Computed values

Within r²SCAN, V4GaSnN2 in P-6m2 is found to have an average partial charge on vanadium by Bader partitioning of 1.23 e, an average partial charge on gallium by Bader partitioning of -0.73 e, an average partial charge on tin by Bader partitioning of -0.65 e and an average partial charge on nitrogen by Bader partitioning of -1.77 e.

Rh$_8$Pd in I4/mmm was studied in r²SCAN, where its average partial charge on rhodium by Bader partitioning equals 0.01 e and its average partial charge on palladium by Bader partitioning equals -0.11 e.

Within r²SCAN, V$_3$Mn$_8$In in P3m1 is found to have an average partial charge on vanadium by Bader partitioning of 0.73 e, an average partial charge on manganese by Bader partitioning of -0.26 e and an average partial charge on indium by Bader partitioning of -0.14 e.

Within r²SCAN, Y$_7$Sn$_3$C$_2$ in I4/mmm is found to have an average partial charge on yttrium by Bader partitioning of 1.62 e, an average partial charge on tin by Bader partitioning of -2.23 e and an average partial charge on carbon by Bader partitioning of -2.34 e.

Within r2SCAN+U+rVV10, KLiMnBr6 in P312 is found to have an average partial charge on potassium by Bader partitioning of 0.86 e, an average partial charge on lithium by Bader partitioning of 0.90 e, an average partial charge on manganese by Bader partitioning of 1.46 e and an average partial charge on bromine by Bader partitioning of -0.54 e.

Ba$_2$Te$_2$Se$_5$ in Imma was studied in r2SCAN+rVV10, where its average partial charge on barium by Bader partitioning equals 1.52 e, its average partial charge on tellurium by Bader partitioning equals 0.55 e and its average partial charge on selenium by Bader partitioning equals -0.82 e.

Y$_8$IrPd$_2$ in C2/m was studied in r²SCAN, where its average partial charge on yttrium by Bader partitioning equals 1.17 e, its average partial charge on iridium by Bader partitioning equals -3.61 e and its average partial charge on palladium by Bader partitioning equals -2.89 e.

Within r²SCAN, La3Pt5Zn6 in Pmmn is found to have an average partial charge on lanthanum by Bader partitioning of 1.60 e, an average partial charge on platinum by Bader partitioning of -1.26 e and an average partial charge on zinc by Bader partitioning of 0.25 e.

ErMn$_2$ in Cmcm was studied in r²SCAN, where its average partial charge on erbium by Bader partitioning equals 1.29 e and its average partial charge on manganese by Bader partitioning equals -0.64 e.

CoCl$_2$·2H$_2$O in C2/m was studied in r2SCAN+U+rVV10, where its average partial charge on cobalt by Bader partitioning equals 1.37 e, its average partial charge on oxygen by Bader partitioning equals -1.24 e, its average partial charge on hydrogen by Bader partitioning equals 0.63 e and its average partial charge on chlorine by Bader partitioning equals -0.69 e.

Within r2SCAN+U, Ga2NpCl6 in P42/mnm is found to have an average partial charge on gallium by Bader partitioning of 0.80 e, an average partial charge on neptunium by Bader partitioning of 2.35 e and an average partial charge on chlorine by Bader partitioning of -0.66 e.

YCo2Al3 in P6/mmm was studied in r²SCAN, where its average partial charge on yttrium by Bader partitioning equals 1.67 e, its average partial charge on cobalt by Bader partitioning equals -2.50 e and its average partial charge on aluminum by Bader partitioning equals 1.11 e.

Within r²SCAN, Np2Sb in P63/mmc is found to have an average partial charge on neptunium by Bader partitioning of 0.34 e and an average partial charge on antimony by Bader partitioning of -0.69 e.

Within r2SCAN+rVV10, C$_{10}$H$_8$CuN$_2$O$_6$V$_2$ in P$\bar{1}$ is found to have an average partial charge on nitrogen by Bader partitioning of -1.32 e, an average partial charge on hydrogen by Bader partitioning of 0.12 e, an average partial charge on copper by Bader partitioning of 1.24 e, an average partial charge on vanadium by Bader partitioning of 2.25 e, an average partial charge on carbon by Bader partitioning of 0.20 e and an average partial charge on oxygen by Bader partitioning of -1.01 e.

Within r²SCAN, CaBe2Ge2-type YIr$_2$Si$_2$ is found to have an average partial charge on yttrium by Bader partitioning of 1.82 e, an average partial charge on iridium by Bader partitioning of -2.04 e and an average partial charge on silicon by Bader partitioning of 1.13 e.

SrCu2Al5 in Immm was studied in r²SCAN, where its average partial charge on strontium by Bader partitioning equals 1.33 e, its average partial charge on copper by Bader partitioning equals -2.79 e and its average partial charge on aluminum by Bader partitioning equals 0.85 e.